DFT results

We ran LDA on a (110)-oriented surface of MoCo2Al (P4/mmm) (5.7 Å thick) and found that its theoretical energy band gap is 0.0 eV.
When ZrIrGa2 (Cmcm) is calculated with PBEsol, the Debye temperature ΘD from the average sound velocity is 317.5 K.
When Li2TaNbO6 (P4mm) is calculated with HSE06, the theoretical largest energy gap near the Fermi level is 3.600 eV and the theoretical electronic gap between occupied and empty levels is 3.600 eV.
We ran optPBE-vdW on a (001)-oriented surface of FeAs4 (C2/m) (4.6 Å thick) and found that its magnetic moment per atom is 0.2 μ_B/atom.
When a (100)-oriented surface of WPtCu (P4/nmm) (4.1 Å thick) is calculated with r2SCAN, the mean nearest-neighbour distance is 2.504 angstrom, the film thickness measured between the outermost atomic centers is 3.161 angstrom and the shortest interatomic distance is 2.320 angstrom.
When Pb2Sn2TeS3 (P4/mmm) is calculated with r2SCAN, the E_f is -0.4 eV per atom.
When Ge-site Fe (FeGe) in Sr3Ga3Ge2TaO14 (P321) (substituted fraction x = 1/4) is calculated with HSE06, the theoretical electronic gap between occupied and empty levels is 2.357 eV, the total spin magnetic moment of the cell is 4 μB and the maximum site-projected spin moment is 3.171 μB.
When a (100)-oriented surface of Pb2SeTe (I4_1/amd) (12.6 Å thick) is calculated with r2SCAN, the electron affinity (EA) is 3.4 eV.
We ran PBEsol on a (010)-oriented surface of Cu2CdGeS3Te (Cm) (15.8 Å thick) and found that its surface energy γ is 0.5 J/m^2.
We ran r²SCAN+SOC on a neutral Pd vacancy (VPd) in PtPd2Cu9 (P4/mmm) (pure-element reservoirs, 48-atom supercell) (remark: doubtful: it includes the strain energy of another functional's geometry) and found that its formation energy E_f is 1.9 eV.
We ran PET-OMat-S (machine-learned potential) on MnAu2Ag6 (C2/m) and found that its E_f is 0.0 eV per atom.
When Ru substituting for Rh in Nb2Mn3Rh (P63/mmc) (1 in 6) is calculated with r2SCAN, the electronic DOS in a window of about ±0.4 eV centered on the Fermi energy is 1.042 states/eV per atom.